DFT results

At the r²SCAN+rVV10 level, Ca$_{2}$MnBiO$_{6}$ [C2/m] (remark: not the ground state) shows a magnetic moment of 0.32 μB per atom.